Relaxed structures from a DFT study of Ta on Si's site at the threading edge (a-type) dislocation in SiC (P63mc)

They can include metastable forms and reference structures, such as a clean host or a free molecule. Learned potentials proposed many of the starting structures, and made any amorphous part.

The defect in the dipole's cell (C240Si239Ta, charge -1), relaxed in r2SCAN:
480
Lattice="13.9724 -16.1839 0.0157 16.7774 16.1839 -0.0009 0 0 10.0766" pbc="T T T"
Si 22.874 -5.734 0.016
Si 3.004 -3.271 0.006
Si 8.903 -3.33 0.008
Si 11.854 -3.198 0.007
Si 24.553 -3.041 0.025
Si 21.294 -2.915 0.019
Si 9.95 -0.524 0.006
Si 26.486 -0.4 0.031
Si 29.587 -0.439 0.016
Si 4.048 2.108 0.01
Si 7.653 2.098 0.022
Si 25.461 2.322 0.01
Si 28.486 2.257 0.012
Si 9.012 4.912 0.001
Si 12.036 10.412 -0.001
Si 16.803 13.046 0.002
Si 13.733 13.083 0.003
Si 4.805 -0.774 0.077
Si 7.111 -0.802 0.111
Si 19.174 -0.254 0.079
Si 23.313 -0.277 0.083
C 5.955 -3.473 1.849
C 19.738 2.593 1.825
C 22.635 2.555 1.849
C 14.844 -13.966 1.901
C 13.497 -11.273 1.899
C 16.628 -11.314 1.908
C 10.433 -11.242 1.89
C 9.003 -8.583 1.882
C 12.039 -8.601 1.892
C 15.116 -8.589 1.9
C 18.229 -8.573 1.906
C 21.331 -8.544 1.91
C 7.483 -6.006 1.876
C 10.504 -5.958 1.887
C 13.529 -5.904 1.895
C 16.614 -5.849 1.899
C 19.742 -5.751 1.911
C 22.883 -5.742 1.912
C 8.905 -3.363 1.884
C 3.018 -3.265 1.888
C 11.851 -3.223 1.895
C 14.881 -3.167 1.896
C 18.004 -3.065 1.901
C 24.582 -3.063 1.918
C 21.291 -2.956 1.903
C 7.294 -0.76 1.937
C 4.674 -0.684 1.926
C 1.833 -0.494 1.877
C 10.034 -0.545 1.885
C 12.974 -0.457 1.89
C 15.986 -0.398 1.893
C 26.52 -0.408 1.915
C 29.586 -0.443 1.902
C 4.107 2.096 1.897
C 7.51 2.058 1.904
C 10.783 2.214 1.893
C 13.889 2.296 1.882
C 25.506 2.329 1.887
C 28.516 2.254 1.896
C 16.869 2.387 1.858
C 5.82 4.813 1.893
C 8.98 4.885 1.901
C 12.106 4.974 1.891
C 15.162 5.035 1.879
C 18.156 5.114 1.867
C 21.184 5.146 1.871
C 24.206 5.053 1.876
C 10.466 7.675 1.894
C 13.561 7.701 1.887
C 16.608 7.721 1.88
C 19.648 7.696 1.875
C 22.724 7.655 1.875
C 21.197 10.218 1.873
C 18.172 10.332 1.882
C 12.045 10.395 1.892
C 15.131 10.381 1.886
C 16.811 13.032 1.889
C 13.75 13.066 1.893
C 23.409 -0.258 1.956
C 19.037 -0.188 1.959
Si 13.206 -14.859 2.53
Si 11.918 -12.159 2.526
Si 15.016 -12.184 2.524
Si 10.5 -9.487 2.524
Si 13.564 -9.493 2.526
Si 16.669 -9.496 2.526
Si 19.789 -9.511 2.526
Si 9.001 -6.855 2.522
Si 5.945 -6.818 2.52
Si 12.029 -6.835 2.524
Si 15.093 -6.786 2.525
Si 18.208 -6.722 2.527
Si 21.321 -6.678 2.531
Si 7.453 -4.293 2.515
Si 4.446 -4.25 2.515
Si 10.421 -4.209 2.521
Si 13.41 -4.117 2.523
Si 16.504 -4.035 2.523
Si 26.112 -3.992 2.539
Si 19.703 -3.873 2.529
Si 22.911 -3.879 2.549
Si 5.975 -1.774 2.511
Si 8.727 -1.618 2.521
Si 3.187 -1.504 2.534
Si 11.574 -1.437 2.52
Si 14.566 -1.376 2.517
Si 17.664 -1.265 2.521
Si 27.986 -1.341 2.537
Si 5.715 0.972 2.47
Si 9.293 1.178 2.505
Si 2.368 1.255 2.506
Si 12.449 1.319 2.512
Si 15.489 1.384 2.51
Si 26.919 1.361 2.531
Si 18.43 1.534 2.49
Si 23.935 1.474 2.518
Si 21.171 1.678 2.497
Si 4.21 3.913 2.501
Si 7.423 3.894 2.5
Si 10.598 4.018 2.51
Si 13.688 4.087 2.512
Si 25.651 4.085 2.522
Si 16.708 4.153 2.505
Si 22.668 4.242 2.518
Si 19.685 4.28 2.506
Si 8.929 6.724 2.516
Si 12.034 6.779 2.516
Si 15.1 6.809 2.515
Si 18.126 6.842 2.514
Si 21.18 6.849 2.518
Si 24.237 6.773 2.519
Si 19.661 9.416 2.519
Si 10.467 9.505 2.518
Si 13.578 9.49 2.518
Si 16.634 9.473 2.518
Si 18.261 12.08 2.521
Si 15.245 12.152 2.52
Si 17.056 14.806 2.518
Si 24.846 -1.274 2.553
Ta 21.289 -0.885 2.752
C 5.957 -1.862 4.328
C 21.092 1.63 4.333
C 13.257 -14.864 4.429
C 11.94 -12.168 4.422
C 15.034 -12.187 4.425
C 10.506 -9.499 4.415
C 13.572 -9.5 4.422
C 16.674 -9.497 4.428
C 19.79 -9.525 4.435
C 9.001 -6.871 4.406
C 5.942 -6.828 4.401
C 12.027 -6.848 4.416
C 15.09 -6.792 4.425
C 18.212 -6.721 4.434
C 21.323 -6.695 4.439
C 4.441 -4.277 4.387
C 7.454 -4.324 4.391
C 10.417 -4.237 4.405
C 13.391 -4.133 4.418
C 16.493 -4.041 4.429
C 26.155 -4.015 4.44
C 19.73 -3.843 4.444
C 8.755 -1.696 4.401
C 3.232 -1.526 4.408
C 11.533 -1.465 4.415
C 14.516 -1.399 4.413
C 28.056 -1.357 4.431
C 17.606 -1.284 4.408
C 24.975 -1.311 4.44
C 5.656 1.054 4.415
C 9.263 1.176 4.422
C 2.406 1.259 4.417
C 12.388 1.307 4.417
C 15.414 1.371 4.411
C 23.979 1.427 4.414
C 26.972 1.35 4.426
C 18.308 1.584 4.384
C 4.213 3.922 4.411
C 7.412 3.866 4.415
C 10.581 4.005 4.414
C 13.664 4.071 4.412
C 25.663 4.064 4.417
C 16.675 4.156 4.403
C 22.659 4.199 4.397
C 19.662 4.282 4.386
C 8.923 6.706 4.419
C 12.032 6.762 4.416
C 15.093 6.802 4.409
C 18.119 6.839 4.398
C 21.177 6.84 4.396
C 24.233 6.756 4.405
C 19.66 9.405 4.397
C 10.486 9.471 4.423
C 13.591 9.477 4.416
C 16.642 9.467 4.406
C 15.277 12.14 4.413
C 18.282 12.07 4.401
C 17.112 14.791 4.414
C 22.984 -3.978 4.457
C 21.991 -1.286 4.5
Si 14.872 -13.972 5.049
Si 10.437 -11.261 5.045
Si 13.507 -11.283 5.045
Si 16.633 -11.317 5.041
Si 8.996 -8.605 5.043
Si 12.038 -8.614 5.044
Si 15.116 -8.595 5.044
Si 18.233 -8.575 5.046
Si 21.331 -8.553 5.048
Si 7.478 -6.029 5.041
Si 10.496 -5.98 5.043
Si 13.519 -5.915 5.043
Si 16.61 -5.85 5.045
Si 19.759 -5.739 5.047
Si 5.952 -3.52 5.046
Si 8.896 -3.42 5.048
Si 3.044 -3.281 5.035
Si 11.824 -3.241 5.042
Si 14.856 -3.176 5.041
Si 18.003 -3.055 5.047
Si 4.789 -0.701 5.002
Si 12.911 -0.471 5.045
Si 15.918 -0.394 5.041
Si 18.876 -0.068 5
Si 7.5 2.016 5.039
Si 4.105 2.11 5.023
Si 10.756 2.207 5.037
Si 13.847 2.28 5.039
Si 16.806 2.397 5.043
Si 22.57 2.427 5.016
Si 19.725 2.546 5.012
Si 5.819 4.803 5.03
Si 8.971 4.863 5.027
Si 12.096 4.96 5.033
Si 15.147 5.028 5.034
Si 24.191 5.013 5.04
Si 18.149 5.1 5.031
Si 21.176 5.111 5.024
Si 22.717 7.636 5.038
Si 10.472 7.656 5.034
Si 13.563 7.691 5.035
Si 16.61 7.712 5.035
Si 19.648 7.681 5.034
Si 21.195 10.201 5.038
Si 18.183 10.323 5.035
Si 12.064 10.381 5.039
Si 15.147 10.372 5.037
Si 16.845 13.023 5.037
Si 13.792 13.059 5.039
Si 22.911 -5.782 5.053
Si 24.637 -3.08 5.058
Si 21.456 -2.972 5.075
Si 7.269 -1.019 5.097
Si 9.966 -0.562 5.062
Si 1.91 -0.503 5.058
Si 29.65 -0.453 5.057
Si 26.592 -0.421 5.053
Si 23.52 -0.33 5.057
Si 28.544 2.241 5.05
Si 25.513 2.291 5.052
C 14.863 -13.967 6.943
C 13.503 -11.27 6.935
C 16.626 -11.309 6.936
C 10.439 -11.244 6.931
C 9.005 -8.576 6.922
C 12.039 -8.595 6.93
C 15.115 -8.587 6.937
C 18.233 -8.58 6.944
C 21.333 -8.553 6.947
C 7.484 -5.996 6.916
C 10.495 -5.944 6.925
C 13.522 -5.897 6.933
C 16.614 -5.849 6.942
C 19.75 -5.75 6.947
C 5.952 -3.497 6.907
C 3.037 -3.278 6.905
C 8.87 -3.348 6.914
C 11.817 -3.218 6.926
C 14.863 -3.165 6.932
C 18.005 -3.071 6.943
C 5.131 -0.783 6.875
C 6.772 -0.807 6.889
C 2.033 -0.508 6.94
C 9.809 -0.548 6.94
C 12.877 -0.466 6.931
C 15.92 -0.412 6.926
C 26.6 -0.416 6.946
C 29.676 -0.449 6.945
C 18.958 -0.307 6.863
C 23.568 -0.328 6.94
C 4.106 2.113 6.926
C 7.587 2.089 6.936
C 10.799 2.228 6.933
C 28.541 2.249 6.94
C 13.88 2.292 6.93
C 25.521 2.304 6.938
C 16.868 2.361 6.926
C 22.628 2.545 6.885
C 19.744 2.579 6.884
C 5.83 4.794 6.932
C 8.996 4.898 6.923
C 12.112 4.983 6.926
C 15.165 5.032 6.922
C 18.158 5.12 6.909
C 24.206 5.059 6.916
C 21.181 5.176 6.893
C 10.47 7.678 6.931
C 13.566 7.705 6.926
C 16.611 7.728 6.918
C 19.645 7.712 6.909
C 22.723 7.673 6.913
C 21.194 10.225 6.912
C 18.179 10.34 6.915
C 12.05 10.397 6.934
C 15.142 10.387 6.925
C 16.842 13.035 6.921
C 13.773 13.068 6.929
C 22.88 -5.747 6.955
C 24.592 -3.063 6.958
C 21.312 -2.892 6.973
Si 4.577 -2.492 7.546
Si 19.518 -2.062 7.549
Si 20.124 0.895 7.538
Si 18.258 3.386 7.548
Si 21.195 3.477 7.54
Si 16.518 -13.111 7.57
Si 13.352 -13.048 7.569
Si 11.988 -10.368 7.565
Si 15.08 -10.39 7.565
Si 18.227 -10.433 7.567
Si 8.962 -10.313 7.563
Si 7.487 -7.712 7.561
Si 10.521 -7.702 7.563
Si 13.566 -7.689 7.564
Si 16.661 -7.67 7.565
Si 19.776 -7.614 7.567
Si 22.877 -7.59 7.574
Si 5.955 -5.182 7.562
Si 8.962 -5.095 7.566
Si 11.968 -5.003 7.562
Si 15.025 -4.964 7.562
Si 18.137 -4.886 7.563
Si 24.482 -4.862 7.575
Si 21.311 -4.783 7.577
Si 7.341 -2.545 7.569
Si 10.248 -2.329 7.563
Si 13.261 -2.256 7.56
Si 16.336 -2.198 7.559
Si 26.246 -2.187 7.576
Si 23.07 -2.072 7.59
Si 3.753 0.34 7.567
Si 8.091 0.337 7.585
Si 0.555 0.446 7.562
Si 11.24 0.452 7.567
Si 14.306 0.512 7.563
Si 25.159 0.541 7.59
Si 28.203 0.48 7.577
Si 17.321 0.59 7.556
Si 22.34 0.852 7.556
Si 5.839 2.926 7.569
Si 9.129 3.091 7.557
Si 12.285 3.191 7.559
Si 27.069 3.175 7.57
Si 15.326 3.255 7.561
Si 24.125 3.325 7.554
Si 7.389 5.772 7.553
Si 10.523 5.86 7.555
Si 13.617 5.918 7.555
Si 16.644 5.974 7.554
Si 19.659 5.993 7.553
Si 22.713 5.956 7.557
Si 21.187 8.511 7.557
Si 12.019 8.599 7.557
Si 15.096 8.615 7.556
Si 18.14 8.595 7.554
Si 19.725 11.161 7.556
Si 13.628 11.289 7.558
Si 16.699 11.265 7.556
Si 18.418 13.903 7.556
Si 15.373 13.962 7.557
C 8.956 -10.302 9.444
C 7.492 -7.693 9.441
C 5.959 -5.149 9.434
C 8.979 -5.075 9.449
C 4.519 -2.477 9.429
C 7.398 -2.503 9.435
C 3.565 0.368 9.435
C 8.287 0.375 9.442
C 11.348 0.474 9.449
C 17.459 0.602 9.449
C 20.41 0.894 9.429
C 22.035 0.869 9.442
C 15.367 3.274 9.442
C 24.103 3.337 9.423
C 18.294 3.396 9.412
C 21.203 3.534 9.404
C 13.629 5.93 9.45
C 16.654 5.983 9.438
C 19.662 6.016 9.431
C 22.72 5.981 9.433
C 21.192 8.527 9.438
C 15.093 8.624 9.448
C 18.136 8.605 9.442
C 19.711 11.168 9.445
C 16.682 11.276 9.45
C 18.369 13.915 9.447
C 14.431 -15.724 9.462
C 16.491 -13.102 9.473
C 13.319 -13.036 9.464
C 11.978 -10.356 9.457
C 15.072 -10.382 9.466
C 18.228 -10.436 9.473
C 10.524 -7.69 9.451
C 13.569 -7.677 9.461
C 16.665 -7.665 9.467
C 19.773 -7.609 9.473
C 22.875 -7.586 9.478
C 11.984 -4.985 9.457
C 15.041 -4.951 9.461
C 18.146 -4.877 9.467
C 24.466 -4.854 9.477
C 21.305 -4.787 9.476
C 10.297 -2.304 9.452
C 13.309 -2.238 9.457
C 16.382 -2.185 9.461
C 26.196 -2.181 9.477
C 19.565 -2.055 9.476
C 23.004 -2.077 9.498
C 14.396 0.53 9.453
C 28.121 0.492 9.468
C 25.026 0.559 9.483
C 5.844 2.884 9.466
C 9.161 3.107 9.465
C 12.324 3.209 9.455
C 27.038 3.191 9.455
C 7.39 5.772 9.461
C 10.533 5.871 9.459
C 12.016 8.608 9.456
C 13.61 11.298 9.454
C 15.325 13.97 9.452
Si 14.812 -13.962 10.088
Si 13.482 -11.263 10.085
Si 16.61 -11.304 10.087
Si 10.418 -11.234 10.083
Si 8.998 -8.568 10.081
Si 12.035 -8.587 10.082
Si 15.112 -8.579 10.083
Si 18.232 -8.575 10.084
Si 21.333 -8.543 10.088
Si 7.484 -5.975 10.081
Si 10.504 -5.936 10.082
Si 13.533 -5.884 10.081
Si 16.624 -5.837 10.081
Si 19.75 -5.748 10.088
Si 5.951 -3.434 10.064
Si 14.899 -3.146 10.081
Si 18.036 -3.049 10.08
Si 1.9 -0.497 10.07
Si 12.969 -0.446 10.081
Si 16.031 -0.388 10.083
Si 10.857 2.241 10.078
Si 13.942 2.307 10.074
Si 16.942 2.377 10.061
Si 22.576 2.549 10.072
Si 19.817 2.575 10.055
Si 5.831 4.794 10.07
Si 12.133 4.996 10.075
Si 15.189 5.045 10.071
Si 18.184 5.12 10.069
Si 24.189 5.059 10.077
Si 21.187 5.193 10.078
Si 10.474 7.69 10.075
Si 13.568 7.716 10.074
Si 16.616 7.731 10.074
Si 19.65 7.724 10.076
Si 22.727 7.683 10.077
Si 21.198 10.245 10.077
Si 18.167 10.344 10.077
Si 15.128 10.396 10.075

The defect in the dipole's cell (C240Si239Ta, charge -1), relaxed in r2SCAN:
480
Lattice="13.9724 -16.1839 0.0157 16.7774 16.1839 -0.0009 0 0 10.0766" pbc="T T T"
Si 7.484 -5.981 0.006
Si 19.754 -5.724 0.013
Si 3.008 -3.276 0.006
Si 8.902 -3.332 0.01
Si 11.851 -3.199 0.009
Si 14.896 -3.144 0.008
Si 18.032 -3.045 0.011
Si 21.316 -2.88 0.015
Si 9.947 -0.522 0.007
Si 26.506 -0.406 0.015
Si 23.364 -0.296 0.044
Si 4.052 2.111 0.01
Si 7.652 2.102 0.022
Si 22.566 2.521 0.02
Si 21.187 5.176 0.012
Si 16.812 13.041 0.001
Si 13.748 13.076 -0.002
Si 4.804 -0.776 0.077
Si 7.11 -0.802 0.111
Si 19.158 -0.265 0.13
C 14.85 -13.966 1.899
C 10.429 -11.254 1.89
C 13.497 -11.275 1.898
C 16.632 -11.308 1.907
C 8.995 -8.601 1.885
C 12.036 -8.608 1.893
C 15.116 -8.587 1.901
C 18.236 -8.554 1.906
C 21.333 -8.524 1.909
C 7.481 -6.016 1.878
C 10.499 -5.966 1.889
C 13.526 -5.907 1.896
C 16.613 -5.841 1.901
C 19.76 -5.698 1.912
C 22.888 -5.716 1.908
C 5.955 -3.479 1.85
C 8.902 -3.365 1.886
C 3.022 -3.271 1.888
C 11.845 -3.226 1.897
C 14.874 -3.168 1.899
C 17.996 -3.051 1.902
C 24.626 -3.076 1.904
C 21.371 -2.824 1.904
C 7.286 -0.758 1.938
C 4.673 -0.687 1.926
C 1.839 -0.496 1.875
C 10.022 -0.543 1.885
C 12.949 -0.457 1.889
C 15.926 -0.397 1.886
C 26.563 -0.417 1.902
C 29.603 -0.447 1.898
C 23.535 -0.321 1.913
C 4.112 2.098 1.896
C 7.509 2.062 1.904
C 10.776 2.218 1.892
C 28.522 2.249 1.892
C 13.877 2.298 1.881
C 25.509 2.306 1.881
C 16.845 2.392 1.864
C 19.765 2.519 1.851
C 22.595 2.468 1.882
C 5.822 4.823 1.893
C 8.978 4.895 1.9
C 12.103 4.979 1.89
C 15.16 5.033 1.881
C 24.19 5.016 1.882
C 18.167 5.085 1.876
C 21.185 5.116 1.88
C 22.722 7.638 1.879
C 10.466 7.687 1.892
C 13.565 7.698 1.887
C 16.616 7.708 1.882
C 19.653 7.68 1.88
C 21.2 10.208 1.876
C 18.179 10.323 1.884
C 12.058 10.388 1.888
C 15.141 10.372 1.886
C 16.821 13.026 1.887
C 13.77 13.058 1.888
C 18.876 -0.165 1.969
Si 13.214 -14.862 2.527
Si 11.92 -12.164 2.525
Si 15.02 -12.182 2.523
Si 10.498 -9.497 2.525
Si 13.565 -9.494 2.526
Si 16.673 -9.486 2.526
Si 19.791 -9.496 2.525
Si 8.998 -6.867 2.524
Si 5.946 -6.831 2.523
Si 12.027 -6.84 2.525
Si 15.094 -6.783 2.526
Si 18.216 -6.693 2.527
Si 21.323 -6.649 2.529
Si 4.448 -4.258 2.516
Si 7.452 -4.3 2.517
Si 10.417 -4.215 2.523
Si 13.407 -4.119 2.525
Si 16.503 -4.028 2.527
Si 26.137 -4.006 2.532
Si 22.946 -3.856 2.531
Si 19.716 -3.787 2.535
Si 5.971 -1.779 2.511
Si 8.72 -1.618 2.522
Si 3.19 -1.509 2.533
Si 11.56 -1.438 2.521
Si 14.535 -1.376 2.52
Si 17.588 -1.257 2.529
Si 24.938 -1.303 2.533
Si 28.016 -1.349 2.53
Si 5.724 0.968 2.469
Si 9.29 1.182 2.505
Si 2.375 1.254 2.505
Si 12.44 1.319 2.512
Si 15.47 1.38 2.511
Si 23.951 1.447 2.521
Si 26.931 1.352 2.527
Si 18.39 1.531 2.497
Si 4.214 3.917 2.5
Si 7.423 3.901 2.499
Si 10.595 4.023 2.509
Si 13.684 4.087 2.512
Si 16.702 4.147 2.512
Si 25.648 4.067 2.521
Si 19.696 4.235 2.517
Si 22.651 4.186 2.528
Si 8.928 6.736 2.514
Si 24.229 6.747 2.523
Si 12.033 6.784 2.515
Si 15.102 6.803 2.516
Si 18.133 6.822 2.519
Si 21.182 6.827 2.524
Si 19.666 9.403 2.522
Si 10.471 9.518 2.516
Si 13.586 9.483 2.517
Si 16.642 9.462 2.519
Si 15.259 12.143 2.518
Si 18.268 12.071 2.521
Si 17.068 14.801 2.516
Si 21.764 -0.89 2.567
Si 21.147 1.49 2.55
C 5.956 -1.865 4.329
C 13.255 -14.867 4.426
C 11.938 -12.173 4.421
C 15.036 -12.186 4.424
C 10.504 -9.507 4.416
C 13.573 -9.501 4.422
C 16.677 -9.491 4.428
C 19.793 -9.512 4.434
C 8.999 -6.88 4.408
C 12.027 -6.852 4.417
C 5.945 -6.834 4.403
C 15.09 -6.789 4.426
C 18.215 -6.708 4.435
C 21.324 -6.669 4.437
C 4.443 -4.283 4.389
C 7.455 -4.329 4.393
C 10.415 -4.241 4.407
C 13.388 -4.132 4.42
C 16.489 -4.033 4.433
C 26.158 -4.009 4.434
C 22.968 -3.907 4.444
C 19.72 -3.818 4.445
C 8.753 -1.697 4.402
C 3.232 -1.529 4.408
C 11.531 -1.464 4.417
C 14.519 -1.39 4.418
C 28.045 -1.357 4.426
C 17.612 -1.26 4.401
C 24.925 -1.304 4.428
C 5.658 1.053 4.415
C 9.263 1.179 4.422
C 2.408 1.258 4.416
C 12.389 1.308 4.417
C 26.962 1.344 4.421
C 15.42 1.367 4.41
C 23.95 1.42 4.411
C 18.346 1.589 4.395
C 21.04 1.595 4.408
C 4.215 3.926 4.41
C 7.413 3.873 4.414
C 10.579 4.01 4.414
C 13.662 4.073 4.412
C 16.678 4.146 4.409
C 25.656 4.052 4.416
C 22.647 4.18 4.407
C 19.662 4.313 4.395
C 8.922 6.718 4.418
C 24.23 6.742 4.409
C 12.028 6.772 4.415
C 15.094 6.799 4.411
C 18.117 6.839 4.403
C 21.182 6.839 4.402
C 19.663 9.399 4.4
C 10.478 9.498 4.421
C 13.593 9.478 4.415
C 16.644 9.464 4.407
C 15.281 12.138 4.411
C 18.285 12.065 4.401
C 17.111 14.788 4.412
C 21.637 -1.113 4.462
Ta 19.487 -0.202 4.782
Si 14.874 -13.972 5.047
Si 10.432 -11.269 5.045
Si 13.507 -11.284 5.044
Si 16.636 -11.312 5.039
Si 8.993 -8.615 5.044
Si 12.037 -8.618 5.044
Si 15.117 -8.591 5.044
Si 18.236 -8.564 5.045
Si 21.332 -8.537 5.046
Si 7.479 -6.034 5.043
Si 10.495 -5.984 5.044
Si 13.518 -5.913 5.045
Si 16.61 -5.841 5.047
Si 19.756 -5.718 5.045
Si 22.902 -5.741 5.048
Si 5.953 -3.523 5.047
Si 8.896 -3.421 5.049
Si 3.046 -3.285 5.035
Si 11.822 -3.241 5.043
Si 14.852 -3.165 5.042
Si 4.789 -0.702 5.001
Si 12.918 -0.472 5.044
Si 15.964 -0.403 5.029
Si 26.572 -0.423 5.047
Si 23.42 -0.324 5.024
Si 7.503 2.019 5.038
Si 4.109 2.112 5.021
Si 10.758 2.209 5.037
Si 28.541 2.236 5.047
Si 13.854 2.277 5.037
Si 25.497 2.281 5.048
Si 16.827 2.371 5.041
Si 22.536 2.415 5.028
Si 19.71 2.598 5.029
Si 5.821 4.811 5.029
Si 8.971 4.871 5.026
Si 12.095 4.964 5.032
Si 15.149 5.02 5.036
Si 24.182 4.997 5.042
Si 18.142 5.104 5.038
Si 21.179 5.115 5.034
Si 22.72 7.631 5.042
Si 10.468 7.671 5.032
Si 13.564 7.691 5.035
Si 16.61 7.71 5.037
Si 19.649 7.676 5.038
Si 21.197 10.195 5.04
Si 18.186 10.318 5.036
Si 12.067 10.387 5.036
Si 15.15 10.37 5.037
Si 16.849 13.02 5.037
Si 13.796 13.058 5.035
Si 24.639 -3.069 5.053
Si 17.99 -3.027 5.051
Si 21.404 -2.912 5.052
Si 7.267 -1.02 5.097
Si 9.966 -0.562 5.063
Si 1.911 -0.505 5.057
Si 29.647 -0.455 5.054
C 18.992 -0.339 6.836
C 14.865 -13.967 6.941
C 10.436 -11.251 6.93
C 13.502 -11.272 6.934
C 16.628 -11.305 6.935
C 9.003 -8.584 6.924
C 12.038 -8.599 6.931
C 15.115 -8.585 6.937
C 18.235 -8.57 6.944
C 21.334 -8.54 6.946
C 7.485 -6.001 6.918
C 10.494 -5.949 6.926
C 13.52 -5.898 6.935
C 16.613 -5.844 6.943
C 19.752 -5.732 6.947
C 5.953 -3.5 6.908
C 8.87 -3.35 6.915
C 3.04 -3.282 6.905
C 11.815 -3.219 6.927
C 14.862 -3.164 6.934
C 5.131 -0.785 6.876
C 6.772 -0.808 6.889
C 2.035 -0.509 6.939
C 9.809 -0.547 6.94
C 12.878 -0.466 6.931
C 29.677 -0.452 6.941
C 15.931 -0.417 6.92
C 26.595 -0.422 6.936
C 23.535 -0.339 6.912
C 4.108 2.115 6.925
C 7.587 2.092 6.935
C 10.799 2.231 6.932
C 28.539 2.245 6.935
C 13.881 2.291 6.928
C 25.512 2.297 6.932
C 16.875 2.353 6.927
C 22.622 2.538 6.897
C 19.741 2.585 6.909
C 5.831 4.802 6.931
C 8.996 4.905 6.922
C 12.111 4.986 6.925
C 15.167 5.029 6.924
C 24.203 5.048 6.921
C 18.157 5.116 6.917
C 21.182 5.17 6.905
C 10.47 7.688 6.928
C 13.568 7.704 6.926
C 16.613 7.724 6.921
C 19.647 7.706 6.914
C 22.724 7.667 6.917
C 21.197 10.22 6.914
C 18.183 10.335 6.916
C 12.056 10.399 6.93
C 15.147 10.384 6.924
C 16.848 13.031 6.92
C 13.78 13.066 6.925
C 22.882 -5.728 6.95
C 18.006 -3.064 6.951
C 24.602 -3.063 6.95
C 21.319 -2.881 6.964
Si 4.579 -2.494 7.546
Si 17.339 0.578 7.536
Si 13.353 -13.05 7.567
Si 16.521 -13.109 7.568
Si 11.986 -10.372 7.564
Si 15.08 -10.388 7.564
Si 18.229 -10.425 7.566
Si 8.958 -10.321 7.565
Si 7.488 -7.717 7.564
Si 10.518 -7.706 7.565
Si 13.565 -7.689 7.564
Si 16.661 -7.664 7.565
Si 19.777 -7.599 7.567
Si 22.878 -7.578 7.57
Si 5.956 -5.185 7.564
Si 8.962 -5.097 7.568
Si 11.967 -5.004 7.563
Si 15.023 -4.96 7.564
Si 18.134 -4.877 7.566
Si 24.49 -4.86 7.57
Si 21.314 -4.763 7.575
Si 7.342 -2.546 7.57
Si 10.248 -2.329 7.564
Si 13.26 -2.255 7.561
Si 16.335 -2.195 7.562
Si 26.254 -2.192 7.569
Si 19.529 -2.072 7.572
Si 23.074 -2.08 7.575
Si 3.756 0.341 7.566
Si 8.091 0.338 7.585
Si 0.559 0.445 7.559
Si 11.241 0.453 7.567
Si 14.313 0.51 7.558
Si 25.148 0.532 7.563
Si 28.204 0.477 7.569
Si 22.329 0.849 7.57
Si 20.118 0.891 7.556
Si 5.841 2.931 7.568
Si 9.13 3.096 7.556
Si 12.286 3.192 7.557
Si 15.33 3.247 7.559
Si 27.066 3.167 7.566
Si 24.118 3.315 7.561
Si 18.255 3.383 7.565
Si 21.194 3.473 7.56
Si 7.39 5.782 7.552
Si 10.524 5.866 7.553
Si 13.619 5.915 7.555
Si 16.644 5.97 7.559
Si 19.659 5.987 7.561
Si 22.713 5.95 7.564
Si 21.189 8.506 7.56
Si 12.023 8.6 7.555
Si 15.099 8.612 7.557
Si 18.143 8.589 7.557
Si 19.728 11.156 7.557
Si 13.635 11.287 7.555
Si 16.704 11.261 7.556
Si 18.423 13.9 7.555
Si 15.38 13.959 7.554
C 8.95 -10.314 9.448
C 7.491 -7.7 9.444
C 5.96 -5.154 9.436
C 4.521 -2.48 9.429
C 7.398 -2.504 9.436
C 3.567 0.369 9.435
C 8.283 0.377 9.442
C 11.342 0.477 9.449
C 14.39 0.53 9.448
C 17.461 0.597 9.441
C 15.368 3.27 9.441
C 24.093 3.317 9.436
C 18.3 3.383 9.43
C 21.205 3.515 9.424
C 13.631 5.929 9.45
C 16.659 5.975 9.444
C 19.665 6.004 9.439
C 22.719 5.968 9.44
C 21.194 8.519 9.442
C 15.099 8.618 9.449
C 18.141 8.597 9.445
C 19.715 11.163 9.446
C 16.689 11.271 9.45
C 18.374 13.912 9.447
C 15.336 13.967 9.449
C 14.437 -15.725 9.459
C 16.494 -13.099 9.472
C 13.32 -13.039 9.462
C 11.975 -10.362 9.457
C 15.071 -10.381 9.466
C 18.229 -10.426 9.473
C 10.52 -7.697 9.453
C 13.566 -7.679 9.461
C 16.664 -7.66 9.468
C 19.775 -7.591 9.474
C 22.877 -7.572 9.474
C 8.978 -5.079 9.451
C 11.981 -4.988 9.459
C 15.038 -4.95 9.463
C 18.145 -4.871 9.468
C 24.478 -4.855 9.47
C 21.313 -4.76 9.481
C 10.295 -2.305 9.454
C 13.306 -2.239 9.459
C 16.379 -2.184 9.464
C 26.213 -2.186 9.469
C 19.572 -2.057 9.498
C 23.032 -2.081 9.477
C 25.039 0.548 9.459
C 28.13 0.488 9.461
C 22.045 0.842 9.458
C 20.413 0.864 9.454
C 5.845 2.891 9.466
C 9.159 3.113 9.464
C 12.322 3.211 9.454
C 27.037 3.182 9.451
C 7.39 5.784 9.46
C 10.533 5.879 9.457
C 12.021 8.607 9.453
C 13.619 11.294 9.451
Si 14.816 -13.961 10.086
Si 13.482 -11.265 10.084
Si 16.613 -11.299 10.086
Si 10.416 -11.242 10.082
Si 8.994 -8.579 10.083
Si 12.033 -8.591 10.083
Si 15.112 -8.577 10.083
Si 18.235 -8.562 10.084
Si 21.333 -8.528 10.087
Si 10.502 -5.941 10.083
Si 13.531 -5.885 10.083
Si 16.623 -5.831 10.082
Si 22.879 -5.719 10.087
Si 5.953 -3.438 10.065
Si 24.576 -3.047 10.088
Si 1.905 -0.498 10.069
Si 12.963 -0.445 10.081
Si 16.023 -0.386 10.082
Si 29.597 -0.442 10.088
Si 10.854 2.244 10.078
Si 13.94 2.305 10.072
Si 25.463 2.311 10.079
Si 28.49 2.253 10.083
Si 16.94 2.366 10.064
Si 19.822 2.55 10.075
Si 5.832 4.803 10.07
Si 9.012 4.92 10.076
Si 12.133 4.998 10.074
Si 15.19 5.039 10.073
Si 24.183 5.042 10.083
Si 18.188 5.107 10.079
Si 10.476 7.698 10.072
Si 13.573 7.712 10.073
Si 16.621 7.722 10.077
Si 19.653 7.713 10.081
Si 22.727 7.672 10.081
Si 21.201 10.237 10.079
Si 18.173 10.336 10.078
Si 12.046 10.408 10.072
Si 15.136 10.389 10.075
